SrNbSi2O7 (space group C2)
functional: r²SCAN
avg. Bader charge (Sr): 1.66 e
avg. Bader charge (Nb): 2.58 e
avg. Bader charge (Si): 3.32 e
avg. Bader charge (O): -1.55 e